Simulation summary

Al4Ga4P5As3 (Pmm2) by PBEsol+D3(BJ) → volume 21 Å³ per atom